DFT results

VSiSb (P4/nmm), (100) surface, 3.5 Å film by HSE12s -> magnetization M 0.67 μB per atom
In2GeTe6 (C2/c), (100) surface, 12.4 Å film by PBEsol -> average nearest-neighbour interatomic distance 2.713 Å, geometric slab thickness excluding atomic radii 11.26 Å, separation of the closest pair of atoms 2.531 Å
Sr2CaAu2 (P4/mbm, tetragonal) by PBEsol -> min. optical phonon freq. at Γ (imag. as negative) 47.99 cm-1
Hf2VSe6 (R-3, rhombohedral) by r2SCAN+rVV10 (remark: doubtful: it includes the strain energy of another functional's geometry) -> E_f -1.28 eV atom⁻¹
RbBrF (Fmmm, orthorhombic) by HSEsol -> calculated energy gap 3.59 eV
Sr4RuGaO8 (Cmmm, orthorhombic), neutral Sr self-interstitial, 28-atom supercell, elemental reference states by rMS-RPBEl (remark: not the ground state; doubtful: it includes the strain energy of another functional's geometry) -> formation energy E_f 2.43 eV
Sr2CoO2Br2 (I4/mmm), N substituting for O, 1 in 10 by LDA -> density of states N(E) averaged over approximately E_F ± 0.4 eV 0.566 states/eV per atom, spin polarization near the Fermi level -76.72 %, net spin magnetic moment per cell 12.04 μB, highest spin magnetic moment among all atomic sites 2.017 μB
Mn4CoAl5 (P4/mmm) by PBEsol -> bulk modulus B 152 GPa
beta-dichromium nitride, W atom occupying a Cr lattice site, 1 out of 18 by SCAN (remark: doubtful: it includes the strain energy of another functional's geometry) -> energy of substitution 0.65 eV
La6SbTe3S2 (C2/m, monoclinic) by HSE06 -> density of states N(E) averaged over approximately E_F ± 0.4 eV 0.400 states/eV per atom
wurtzite cadmium oxide by BLYP -> calculated energy gap 0.00 eV [expt.: CdO (Fm-3m): optical gap = 2.5 eV]
BiSbTe3 (Pmn21, orthorhombic), 2D sheet, 1 monolayer by r2SCAN+D3(BJ) -> E_f -0.07 eV atom⁻¹
La2CoAlO6(11-20) (R-3, rhombohedral), 10.7 Å thin film by r2SCAN+rVV10 -> E_vac − E_VBM 5.61 eV
Mg2CuGaSe4 (I-42m, tetragonal), Cl atom occupying a Se lattice site, 1 out of 20 by HSE06 -> calculated maximum gap around the Fermi energy 1.148 eV, calculated highest occupied to lowest unoccupied eigenvalue gap 0.661 eV, net spin magnetic moment per cell 1 μB, highest spin magnetic moment among all atomic sites 0.273 μB
CuIrGeS4 (Imma), neutral Ir-on-Ge antisite, 28-atom cell by HSE06 (remark: doubtful) -> net spin magnetic moment per cell 0.000 μB, highest spin magnetic moment among all atomic sites 0.000 μB
Ni4AgS8(001) (F-43m, cubic), 4.8 Å thin film by PBEsol+DMFT -> max. long-lived d moment (PM state) 0.098 μB, largest instantaneous d-electron local moment 1.112 μB, quasi-particle mass in units of the bare band mass 1.197
Hg2Zn2STe3 (Cm, monoclinic), neutral antisite Te on the Hg sublattice (next to 2 S and 2 Te), 32-atom supercell, elemental reference states by r2SCAN+D3(BJ)-ATM (remark: doubtful: it includes the strain energy of another functional's geometry) -> formation energy E_f 1.60 eV
La3Pd (Cmcm, orthorhombic), neutral La monovacancy (14-fold site), cell size N_atoms = 24 by OFR2 -> density of states N(E) averaged over approximately E_F ± 0.4 eV 1.371 states/eV per atom
Sr2NiO3Cl(100) (P4/nmm, tetragonal), 7.6 Å thin film by r2SCAN+rVV10 (remark: doubtful: it includes the strain energy of another functional's geometry) -> specific surface energy 1.02 J/m^2
In4Si (P-1, triclinic) by HSE06 -> average volume per atom 25.2 Å³/atom
CaY5Ru4(101) (P4/mmm, tetragonal), 10.0 Å thin film by PBEsol -> density of states N(E) averaged over approximately E_F ± 0.2 eV 0.947 states/eV per atom
Ag2AlBO4(100) (I-4, tetragonal), 4.8 Å thin film by LDA -> calculated smallest direct gap 1.988 eV
SnNb2MoS8 (P3m1, trigonal), Sb atom occupying a Nb lattice site (site 2 of 2), 1 out of 6 by rVV10 -> lattice parameter a 3.444 Å, lattice parameter c 24.39 Å, mean distance between the dopant and its 6 nearest neighbours 2.742 Å, change in cell volume per atom 2.159 %
beta-molybdenum disilicide (P6222, hexagonal), Rh atom occupying a Si lattice site, 1 out of 18 by AM05 (remark: doubtful: it includes the strain energy of another functional's geometry) -> energy of substitution 1.26 eV